First-principles data

r²SCAN gives Al3InP2Sb2 (Cm) ((001)-plane biaxial strain: -1%) an energy relative to the unstrained cell of 1.931 meV/atom and a mean in-plane stress, positive in tension of -1.209 GPa. PBEsol predicts that Al2NP (P3m1) ((11-20)-plane biaxial strain: +1.6%) has an energy relative to the unstrained cell of 5.183 meV/atom and a mean in-plane stress, positive in tension of 3.591 GPa. PBEsol predicts that Zn2SSe (R3m) (+2% biaxial strain in the (0001) plane) has an energy relative to the unstrained cell of 6.130 meV/atom and a mean in-plane stress, positive in tension of 2.717 GPa. r²SCAN gives Cd2MgSe3 (Cmc21) (+2% biaxial (001) strain at constant perpendicular cell length) an energy relative to the unstrained cell of 7.737 meV/atom and a mean in-plane stress, positive in tension of 2.124 GPa. r2SCAN-L gives K2Te (Fm-3m) (+1.5% uniaxial strain along [001]) an energy relative to the unstrained cell of 0.789 meV/atom and a uniaxial stress, positive in tension of 0.292 GPa. PBEsol gives O4SnTi (I-4m2) ((001)-plane biaxial strain: +1.5%) an energy relative to the unstrained cell of 3.912 meV/atom and a mean in-plane stress, positive in tension of 3.465 GPa. OFR2 gives Ga2AlPAs2 (P3m1) (+1.5% biaxial strain in the (0001) plane) an energy relative to the unstrained cell of 5.614 meV/atom and a mean in-plane stress, positive in tension of 2.357 GPa. r2SCAN+D3(BJ) gives Bi4S3Sb2 (P-3m1) ((0001)-plane biaxial strain: +1.5%) an energy relative to the unstrained cell of 3.813 meV/atom and a mean in-plane stress, positive in tension of 1.421 GPa. SevenNet-0 (machine-learned potential) predicts that A15 V3Ge (Pm-3n) (+3.6% shear strain between [001] and [110]) has an energy relative to the unstrained cell of 2.925 meV/atom and a shear stress of 1.917 GPa. GFN1-xTB (tight binding) predicts that AsB2P (P-4m2) ((100)-plane biaxial strain: -0.75%) has an energy relative to the unstrained cell of 1.721 meV/atom and a mean in-plane stress, positive in tension of -2.974 GPa. PET-OMat-S+D3(BJ) (machine-learned potential) predicts that O4ScTa (C2/c) ((001)-plane biaxial strain: -2.4%) has an energy relative to the unstrained cell of 10.20 meV/atom and a mean in-plane stress, positive in tension of -6.421 GPa. r²SCAN predicts that wurtzite MgTe ((0001)-plane biaxial strain: +1.5%) has an energy relative to the unstrained cell of 3.115 meV/atom and a mean in-plane stress, positive in tension of 0.976 GPa. SevenNet-0 (machine-learned potential) predicts that AuInNiPd (Pmmm) ((001)-plane biaxial strain: -1%) (remark: doubtful: it relaxed to a cell whose proportions differ from the given one's by over 8%) has an energy relative to the unstrained cell of 1.450 meV/atom and a mean in-plane stress, positive in tension of -1.492 GPa. PBEsol gives BaO18Pb2V6 (C2) (under +4.5% shear between [001] and [010]) an energy relative to the unstrained cell of 1.789 meV/atom and a shear stress of 0.857 GPa. PBEsol gives rock-salt CsF (Fm-3m) ((001)-plane biaxial strain: +0.75%) an energy relative to the unstrained cell of 0.443 meV/atom and a mean in-plane stress, positive in tension of 0.382 GPa. r2SCAN+rVV10 gives Al3CuNiPt (P3m1) (uniaxial [1-100] strain of -2.4%) (remark: doubtful) an energy relative to the unstrained cell of 3.885 meV/atom. LDA predicts that AlIn2Mg (I-4m2) (+3% biaxial (001) strain at constant perpendicular cell length) (remark: doubtful) has an energy relative to the unstrained cell of 11.40 meV/atom. PET-MAD-S 1.6 (machine-learned potential) gives famatinite-type AsCu3Se4 (under +3% shear between [110] and [001]) an energy relative to the unstrained cell of 2.327 meV/atom and a shear stress of 1.096 GPa. PET-OMAD-S (machine-learned potential) gives Mo2Si4TaTi (Pmm2) (uniaxial [010] strain of -1.5%) an energy relative to the unstrained cell of 1.915 meV/atom and a uniaxial stress, positive in tension of -2.725 GPa. PET-OMAD-S+D3(BJ) (machine-learned potential) gives CuAlSTe (Cc) (+3% biaxial strain in the (001) plane) an energy relative to the unstrained cell of 7.479 meV/atom and a mean in-plane stress, positive in tension of 1.948 GPa. LDA gives Be3HgTe4 (P-43m) (+3% biaxial (110) strain at constant perpendicular cell length) an energy relative to the unstrained cell of 18.02 meV/atom and a mean in-plane stress, positive in tension of 3.728 GPa. LDA gives ordered InSe0.75S0.25 (R3m) ((0001)-plane biaxial strain: -1%) an energy relative to the unstrained cell of 1.520 meV/atom and a mean in-plane stress, positive in tension of -0.906 GPa. optB88-vdW gives ordered Si0.5Ge0.25Sn0.25 (Fmm2) (uniaxial [001] strain of +1.5%) an energy relative to the unstrained cell of 1.472 meV/atom and a uniaxial stress, positive in tension of 1.220 GPa. PET-OMAD-S (machine-learned potential) predicts that powellite (CaMoO4) (uniaxial [110] strain of +3%) has an energy relative to the unstrained cell of 3.101 meV/atom and a uniaxial stress, positive in tension of 2.555 GPa. MACE-MPA-0 (machine-learned potential) predicts that HfIn3N4 (Pm-3m) ((110)-plane biaxial strain: +0.8%) has an energy relative to the unstrained cell of 1.377 meV/atom and a mean in-plane stress, positive in tension of 2.117 GPa. r²SCAN gives Cu2GeSTe3Zn (Cm) (+3.6% strain along the [010] axis, no transverse cell relaxation) an energy relative to the unstrained cell of 10.05 meV/atom and a uniaxial stress, positive in tension of 3.445 GPa. CHGNet 0.3.0 (machine-learned potential) gives ErPtBi (F-43m) (-2% biaxial strain in the (001) plane) an energy relative to the unstrained cell of 4.253 meV/atom and a mean in-plane stress, positive in tension of -1.416 GPa. rVV10 predicts that Bi2Se2SnTe2 (R3m) ((0001)-plane biaxial strain: +0.8%) has an energy relative to the unstrained cell of 0.827 meV/atom and a mean in-plane stress, positive in tension of 0.505 GPa. PBEsol gives K2RbBiF6 (R3) (+3% biaxial strain in the (11-20) plane) an energy relative to the unstrained cell of 3.639 meV/atom and a mean in-plane stress, positive in tension of 0.909 GPa. non-SCC DFTB (tight binding) gives BN (F-43m) (+1% uniaxial strain along [001]) an energy relative to the unstrained cell of 1.220 meV/atom and a uniaxial stress, positive in tension of 6.142 GPa. LDA gives In2S3 (C2/m) (+3% biaxial (001) strain at constant perpendicular cell length) an energy relative to the unstrained cell of 14.76 meV/atom and a mean in-plane stress, positive in tension of 3.268 GPa. BEEF-vdW gives Cu2CdSnSe3Te (Cm) (-1.5% biaxial strain in the (010) plane) an energy relative to the unstrained cell of 3.179 meV/atom and a mean in-plane stress, positive in tension of -1.190 GPa.